{"compound": "Cr7Se8", "space_group": "C2/m", "system": "Te substituting for Se (site 1 of 3), 1 in 16", "method": "HSE06", "total spin moment per cell [μB]": 7.157, "highest spin magnetic moment among all atomic sites [μB]": 3.559}
{"compound": "GaAl3As4", "space_group": "P3m1", "system": "neutral Al vacancy (site 1 of 6), 64-atom cell", "method": "PBEsol", "remark": "doubtful", "total spin moment per cell [μB]": 1.097}
{"compound": "Cd4SSe3", "space_group": "Pmn21, orthorhombic", "system": "Sb_Se (site 1 of 2), 1 out of 12", "method": "r2SCAN+D3(BJ)", "total spin moment per cell [μB]": 1, "highest spin magnetic moment among all atomic sites [μB]": 0.314}
{"compound": "orthorhombic silicon disulfide", "system": "Rh_Si, doped with 25% rhodium", "method": "LDA", "total spin moment per cell [μB]": 1, "highest spin magnetic moment among all atomic sites [μB]": 0.359}